Computed values

Q: What does G0W0@r2SCAN give for Rb2PtTe2 (Immm)?
A: The calculated G0W0 band gap is 2.10 eV.